Calculated properties

When Rb2Li2ZrTe4 (No. 132) is calculated with r2SCAN (remark: without LO-TO splitting), the highest Γ-point phonon frequency is 362 cm-1.
When NaGaO2 (R-3m) is calculated with r2SCAN (remark: without LO-TO splitting), the highest Γ-point phonon frequency is 576 cm-1.